crystal; system; functional; remark; overall reaction energy per atom removed [eV]
β-ZrF4(100) with one extra ZrF4 unit; reaction Zr* + 4 F* + 2 Hhfac(g) → ZrF2(hfac)2(g) + 2 HF(g) at the added Zr atom (originally bonded to 6 F), 1.54 nm² cell; rev-vdW-DF2//r2SCAN+rVV10; r2SCAN+rVV10 missed its lab check on which materials etch; 1.13